DFT results

| Crystal | Case | Functional | Remark | Result |
|---|---|---|---|---|
| intermediate of the gas-phase ligand exchange Rh(Me-amd)(CO)2 + AlH3 → RhH(CO)2 + AlH2(Me-amd) | singlet, with both the old and the new bonds; Me-amd: N,N'-dimethylacetamidinate | ωB97X-D3(BJ) | - | distance between the Rh and N atoms whose bond is broken in the reaction 2.07 angstrom; Mayer bond order (MBO) of the Rh–N bond cleaved during the reaction 0.38; distance between the Al and H atoms whose bond is broken in the reaction 1.83 angstrom; Mayer bond order (MBO) of the Al–H bond cleaved during the reaction 0.36; distance between the Rh and H atoms that become bonded in the reaction 1.65 angstrom; rhodium-hydrogen bond order from Mayer analysis for the bond that the reaction forms 0.58 |
| gaseous Rh(NH2)2 | name: diamidorhodium | ωB97X-D3(BJ) | - | Rh–N distance (center to ligand) 1.870 angstrom; N–Rh–N angle 144 degrees |
| reactant complex of the gas-phase protolysis Rh(Me-amd)(CO)2 + HI → RhI(CO)2 + HMe-amd | singlet; HMe-amd: N,N'-dimethylacetamidine, Me-amd: N,N'-dimethylacetamidinate | ωB97X-D3(BJ) | - | distance between the Rh and N atoms whose bond is broken in the reaction 2.06 angstrom; Mayer bond order (MBO) of the Rh–N bond cleaved during the reaction 1.04; distance between the H and I atoms whose bond is broken in the reaction 1.69 angstrom; Mayer bond order (MBO) of the H–I bond cleaved during the reaction 0.78; distance between the Rh and I atoms that become bonded in the reaction 3.59 angstrom; rhodium-iodine bond order from Mayer analysis for the bond that the reaction forms 0.17 |
| gas-phase protolytic ligand exchange between RhCl(CO)2 and HN(CH3)2 forming Rh(N(CH3)2)(CO)2 and HCl | - | ωB97X-D3(BJ) | - | new Rh–N bond length in the first product 1.91 angstrom; MBO of the newly formed Rh–N bond in product 1 0.80; Hirshfeld partial charge on the Rh atom of the first product 0.22 e; new H–Cl bond length in the second product 1.28 angstrom; Mayer bond order of the new H-Cl bond in the second product 0.99 |
| gaseous Rh(NMe2)3 | name: tris(dimethylamido)rhodium | ωB97X-D3(BJ) | - | Rh–N distance (center to ligand) 1.842 angstrom; N–Rh–N angle 120 degrees |
| reactant complex of the gas-phase ligand exchange Rh(Me-amd)(CO)2 + BH3 → RhH(CO)2 + BH2N(C(CH3)(NCH3))(CH3) | singlet; Me-amd: N,N'-dimethylacetamidinate | ωB97X-D3(BJ) | - | distance between the Rh and N atoms whose bond is broken in the reaction 2.08 angstrom; Mayer bond order (MBO) of the Rh–N bond cleaved during the reaction 0.70; distance between the B and H atoms whose bond is broken in the reaction 1.22 angstrom; Mayer bond order (MBO) of the B–H bond cleaved during the reaction 0.93; distance between the Rh and H atoms that become bonded in the reaction 2.94 angstrom; rhodium-hydrogen bond order from Mayer analysis for the bond that the reaction forms 0.00 |
| gaseous Rh(Me-amd) | name: (N,N'-dimethylacetamidinato)rhodium | ωB97X-D3(BJ) | a ground state's spin is unsure | Rh–N distance (center to ligand) 2.035 angstrom; N–Rh–N angle 65 degrees |
| gaseous Rh(NMe2)2⁺ | singlet, cation of: bis(dimethylamido)rhodium | ωB97X-D3(BJ) | a ground state's spin is unsure | Rh–N distance (center to ligand) 1.865 angstrom; N–Rh–N angle 129 degrees |
| product complex of the gas-phase protolysis Rh(Me-amd)(CO)2 + HCOOH → Rh(HCOO)(CO)2 + HMe-amd | singlet; HMe-amd: N,N'-dimethylacetamidine, Me-amd: N,N'-dimethylacetamidinate | ωB97X-D3(BJ) | - | distance between the Rh and N atoms whose bond is broken in the reaction 2.09 angstrom; Mayer bond order (MBO) of the Rh–N bond cleaved during the reaction 0.38; distance between the H and O atoms whose bond is broken in the reaction 1.87 angstrom; Mayer bond order (MBO) of the H–O bond cleaved during the reaction 0.09; distance between the Rh and O atoms that become bonded in the reaction 2.07 angstrom; rhodium-oxygen bond order from Mayer analysis for the bond that the reaction forms 0.50 |
| gaseous Rh(NMe2)2 | name: bis(dimethylamido)rhodium | ωB97X-D3(BJ) | - | Rh–N distance (center to ligand) 1.872 angstrom; N–Rh–N angle 152 degrees |
| gaseous Rh(NMe2) | name: (dimethylamido)rhodium | ωB97X-D3(BJ) | - | internuclear separation R(Rh–N) 1.882 angstrom |